DFT results

r²SCAN predicts that CaFe2PAs (I4mm) has a density of states within about 0.2 eV of the Fermi energy of 0.435 states/eV per atom.
GGA-PBEsol predicts that the (1 1 0) face of SnTi2N3Br (P4/mmm) (8.6-Å-thick slab) has a density of states within about 0.2 eV of the Fermi energy of 0.285 states/eV per atom.
GGA-PBE predicts that the (1 1 0) face of Fe3C2 (I4/mmm) (6.0-Å-thick slab) has a density of states within about 0.2 eV of the Fermi energy of 0.712 states/eV per atom, a spin polarization near the Fermi level of -35.27 % and a largest local spin magnetic moment μ_spin of 2.114 μ_B.
GGA-PBE predicts that a (001)-oriented film of InP (with a thickness of about 14 Å) has a density of states within about 0.2 eV of the Fermi energy of 0.565 states/eV per atom.
GGA-PBEsol predicts that the (0 1 0) face of MoPt2-type Ni2V (8.8-Å-thick slab) has a density of states within about 0.2 eV of the Fermi energy of 1.268 states/eV per atom.
LDA predicts that a sheet of TaSnSe4 (P2/m) (2 layers) has a density of states within about 0.2 eV of the Fermi energy of 0.413 states/eV per atom.
GGA-PBE gives the (1 0 0) face of GaMnNi2 (I4/mmm) (5.7-Å-thick slab) a density of states within about 0.2 eV of the Fermi energy of 0.670 states/eV per atom, a spin polarization near the Fermi level of -32.00 % and a largest local spin magnetic moment μ_spin of 3.797 μ_B.
PBE+D3(BJ) gives a sheet of Zr3TaSe8 (P2/m) (1 layer) a density of states within about 0.2 eV of the Fermi energy of 0.320 states/eV per atom.
LDA gives the (100) surface of RuNiSi4 (C2/m) (12.5 Å film) a density of states within about 0.2 eV of the Fermi energy of 0.380 states/eV per atom.
r²SCAN+rVV10 predicts that Heusler MnCo2Sb (Fm-3m) (remark: doubtful) has a density of states within about 0.2 eV of the Fermi energy of 0.189 states/eV per atom and a spin polarization near the Fermi level of 99.95 %.
r²SCAN predicts that ZrSi (P63/mmc) (remark: doubtful) has a density of states within about 0.2 eV of the Fermi energy of 0.292 states/eV per atom.
GGA-PBE predicts that the (1 1 0) face of bcc Nb (11.7-Å-thick slab) has a density of states within about 0.2 eV of the Fermi energy of 1.438 states/eV per atom.
r²SCAN gives the (1 1 0) face of BiInIr (F-43m) (4.6-Å-thick slab) a density of states within about 0.2 eV of the Fermi energy of 0.592 states/eV per atom.
GGA-PBEsol gives Sn2AuPd (P-3m1) a density of states within about 0.2 eV of the Fermi energy of 0.384 states/eV per atom and an average band velocity magnitude at EF of 8.853 10⁵ m/s.
vdW-DF-cx predicts that the (0 0 1) face of Fe (Fm-3m) (3.4-Å-thick slab) has a density of states within about 0.2 eV of the Fermi energy of 0.844 states/eV per atom, a spin polarization near the Fermi level of -38.76 % and a largest local spin magnetic moment μ_spin of 2.686 μ_B.
GGA-PBEsol predicts that the (1 1 0) face of Ru2TaTi (P4/mmm) (6.5-Å-thick slab) has a density of states within about 0.2 eV of the Fermi energy of 0.781 states/eV per atom.